{"compound": "Li2ZnSnTe4", "space_group": "No. 121", "method": "r2SCAN+rVV10", "density [g cm⁻³]": 4.81, "energy relative to competing phases [meV/atom]": 17, "crystal binding energy relative to isolated atoms [eV atom⁻¹]": 2.93}
{"compound": "MgSn(BO3)2", "space_group": "R-3", "method": "r2SCAN with independent particles and HSE06's gap, at long wavelengths", "long-wavelength birefringence in the independent-particle approximation": 0.079, "static refractive index in the independent-particle approximation": 1.74}
{"compound": "SbSeS5", "space_group": "No. 1", "method": "HSE06+D3", "remark": "with a line 96% as strong at 333 cm⁻¹", "position of the strongest Raman peak between 150 and 450 cm⁻¹ (HSE06) [1/cm]": 316}
{"compound": "YCuTe2", "space_group": "No. 10", "method": "perturbation theory (r2SCAN)", "electronic relative permittivity ε_el provided to AMSET": 11.1}
{"compound": "Ga2GeTe", "space_group": "No. 122", "system": "gap: HSE06, wavelength: 589, thickness: 500", "method": "r2SCAN with independent particles and HSE06's gap", "polarization anisotropy of the absorption onset [eV]": 0.08, "abs. coeff. (589 nm) [per μm]": 12.89, "theoretical maximum solar cell efficiency for a film 500 nm thick [%]": 27.8, "electronic contribution to the relative permittivity at the independent-particle level": 12.74}
{"compound": "NbTe3", "space_group": "No. 63", "method": "r2SCAN+rVV10", "density [g cm⁻³]": 7.37, "energy relative to competing phases [meV/atom]": 17, "crystal binding energy relative to isolated atoms [eV atom⁻¹]": 4.00, "density of states at the Fermi energy [per eV per atom]": 0.41}
{"compound": "BaPb3Te4", "space_group": "R-3m", "method": "r2SCAN+rVV10", "formation energy from the elements [eV atom⁻¹]": -0.87}
{"compound": "InAs", "space_group": "P42/mnm", "method": "r2SCAN+rVV10", "theoretical energy gap [eV]": 0.26, "observed": "InAs (phase not stated): band gap 0.36 eV (direct, approximate value)"}
{"compound": "Hf2CuGe4", "space_group": "No. 63", "method": "DFT-r2SCAN", "unscreened plasma frequency ω_p from the r²SCAN functional [eV]": 3.75, "electrical resistivity of a square nanowire 8 nm wide at room temperature (r2SCAN) [uOhm cm]": 38.8, "r2SCAN electron-phonon resistivity at 77 K in the Ziman approximation [uOhm cm]": 3.92, "Drude momentum relaxation time at room temperature calculated with r²SCAN [fs]": 13.3, "phonon-limited temperature coefficient of resistivity α (r2SCAN, 300 K) [% per K]": 0.364, "resistivity anisotropy ρ_max/ρ_min (r2SCAN)": 3.45}
{"compound": "NiPt3O6", "space_group": "No. 65", "method": "r2SCAN+U", "volume per atom [Å³ per atom]": 11.2}
{"compound": "Fe5Ir3", "space_group": "No. 65", "method": "DFT-r2SCAN", "G [GPa]": 115, "Young's modulus E [GPa]": 296}
{"compound": "GdInSe2", "space_group": "No. 166", "method": "DFT-r2SCAN", "bulk modulus B [GPa]": 40}
{"compound": "FeCo4Al3", "space_group": "No. 229", "method": "DFT-r2SCAN", "maximum atomic magnetic moment μ_max [μB]": 2.85, "magnetisation μ_0M [T]": 0.65, "magnitude of the spin polarization at the Fermi level [%]": 98, "ferromagnetic stabilization energy relative to the lowest competing magnetic order [meV per magnetic atom]": 52}
{"compound": "hexagonal potassium hexafluoromanganate(IV)", "method": "DFT-HSE06", "formation energy from the elements [eV atom⁻¹]": -2.80}
{"compound": "Ca3PbSe4(010) surface", "space_group": "No. 47", "method": "DFT-r2SCAN", "γ_surf [J/m²]": 0.36}
{"compound": "Zn4BeS5", "space_group": "No. 119", "method": "r2SCAN+rVV10", "theoretical energy gap [eV]": 3.10}
{"compound": "CuGa2AsTe2", "space_group": "No. 119", "method": "Boltzmann equation in r2SCAN+rVV10", "fraction of the phonon thermal conductivity carried by interband tunneling at room temperature (r2SCAN BTE) [%]": 0.39, "max/min LTC anisotropy at room temperature (DFT-r2SCAN + BTE)": 1.62, "smallest principal value of the lattice thermal conductivity tensor at room temperature from the Boltzmann transport equation with r²SCAN [W/(m K)]": 9.88, "mean relative phonon linewidth at room temperature (BTE, r2SCAN) [%]": 0.74, "Tr(κ_L)/3 at room temperature from DFT (r2SCAN) and the Boltzmann transport equation [W/(m K)]": 13.97}
{"compound": "AuCd-type MoPt", "method": "DFT-r2SCAN", "G [GPa]": 150, "Young's modulus E [GPa]": 385}
{"compound": "CrTi4N5", "space_group": "No. 139", "method": "DFT-r2SCAN", "density [g cm⁻³]": 5.55, "energy relative to competing phases [meV/atom]": 16, "crystal binding energy relative to isolated atoms [eV atom⁻¹]": 6.33, "density of states at the Fermi energy [per eV per atom]": 0.35}
{"compound": "TbZnSbO", "space_group": "P4/nmm", "method": "DFT-r2SCAN", "maximum directional lattice thermal conductivity at room temperature from the Boltzmann transport equation with r2SCAN [W/(m K)]": 3.26, "κ_L(isotopically pure)/κ_L(natural) − 1 (r2SCAN, 300 K) [%]": 0.4}
{"compound": "Pb2Lu2O7", "space_group": "No. 227", "method": "DFT-r2SCAN", "optical dielectric constant calculated with r2SCAN": 5.18}
{"compound": "BaCoTeO6", "space_group": "No. 149", "method": "DFT-r2SCAN", "remark": "without scattering by spins", "lattice thermal conductivity κ_a at room temperature from r2SCAN BTE calculations [W/(m K)]": 2.99, "κ_L along b at room temperature (r2SCAN, phonon BTE) [W/(m K)]": 2.99, "c-axis lattice thermal conductivity at room temperature from the Boltzmann transport equation with r2SCAN [W/(m K)]": 2.14, "mean κ_lat at room temperature with no phonon–isotope scattering (r2SCAN phonon BTE) [W/(m K)]": 2.72, "maximum directional lattice thermal conductivity at room temperature from the Boltzmann transport equation with r2SCAN [W/(m K)]": 2.99}
{"compound": "ZrPdSb(013) surface", "space_group": "No. 62", "method": "DFT-PBEsol", "γ_surf [J/m²]": 1.38}
{"compound": "Sc4HfN5", "space_group": "Immm", "method": "DFT-r2SCAN", "volume per atom [Å³ per atom]": 11.4}